C₁₄H₁₆N₂S (P1̄)
functional: r²SCAN+rVV10
electrons per atom (filled shells, C 2p): 2.8
band centre from the valence band top (filled shells, C 2p): -5.26 eV
electrons per atom (filled shells, H 1s): 0.7
band centre from the valence band top (filled shells, H 1s): -6.26 eV
electrons per atom (filled shells, N 2p): 3.9
band centre from the valence band top (filled shells, N 2p): -5.25 eV

PdAu₂In₆ (Immm)
functional: r2SCAN meta-GGA
elastic constant (C44): 29.4 GPa
elastic constant (C55): 21.7 GPa
elastic constant (C66): 29.8 GPa